{"compound": "WC-type MoP (11-20) surface", "system": "8.0 Å slab", "method": "r2SCAN meta-GGA", "surface energy [J/m²]": 2.60}
{"compound": "SrFe2As2 (101) surface", "space_group": "No. 139", "system": "11.3 Å slab", "method": "MACE-MPA-0 (machine-learned potential)", "surface energy [J/m²]": 1.01}